Calculations on the (10-10) surface of AuSn in P63/mmc (NiAs-type structure, 18.9 Å slab, cut between atomic planes 1.26 Å apart, with Sn outermost on both sides, reconstructed in a cell of 4.36 × 11.21 Å, for the Au atom 1.26 Å below the outermost atom) with r2SCAN yield a Bader charge of -0.90 e and a shortest Au-Sn distance of 2.738 Å.
Calculations on the (110) barium tin oxide surface in Pm-3m (cubic perovskite structure, 17.5 Å thick slab, stepped termination in a 5.84 Å × 8.27 Å in-plane cell, for the O atom 2.36 Å beneath the topmost atom) with r2SCAN (remark: may depend on the slab's thickness) yield a Bader charge of -1.35 e and a shortest O-Sn distance of 2.088 Å.
With r2SCAN, we obtain for the (111) hafnium mononitride surface in Fm-3m (15.7 Å thick slab, stepped cleavage, 3.20 × 5.54 Å surface cell, Hf atom 1.02 Å below the topmost atom) (remark: r2SCAN probably overstates the clean faces' magnetism) a Bader charge of 1.54 e and a shortest Hf-N distance of 2.016 Å.
With r2SCAN, we obtain for the (110) surface of TaN in Fm-3m (15.5 Å slab, a cut that shares one atomic plane's atoms between the two sides, with N outermost on one side and Ta on the other, reconstructed in a cell of 3.11 × 8.79 Å, on the side cut with Ta outermost, for the outermost N atom) (remark: in r2SCAN the structure is unstable, or nearly so, even before it's strained; may depend on the slab's thickness; r2SCAN probably overstates the clean faces' magnetism; the clean faces are a reconstruction, which may need heat to form; the slab may have begun to change phase, so it may depend on the thickness; the slab has begun to turn into another phase) a Bader charge of -1.51 e and a shortest N-Ta distance of 1.97 Å.
Calculations on the (111) strontia surface in Fm-3m (stepped cleavage, slab 17.9 Å thick, in-plane lattice vectors of 7.30 and 7.30 Å at 60° to each other, top oxygen atom of one face) with r2SCAN (remark: may depend on the slab's thickness) yield a Bader charge of -1.51 e and a shortest O-Sr distance of 2.296 Å.
With r2SCAN, we obtain for the (111) indium(III) phosphide surface in F-43m (20.5 Å thick slab, stepped cut, 8.35 × 8.35 Å surface cell, γ = 60°, P atom 1.29 Å below the topmost atom on one of the two faces) (remark: may depend on the slab's thickness) a Bader charge of -0.94 e and a shortest P-In distance of 2.594 Å.
Calculations on the (001) surface of PdSi in Pnma (MnP-type structure, axes b < a < c, 18.4 Å slab, with a stepped cut in a cell of 6.56 × 6.56 Å at 116°, for the Pd atom 0.98 Å below the outermost atom) with r2SCAN yield a Bader charge of -0.68 e and a shortest Pd-Si distance of 2.389 Å.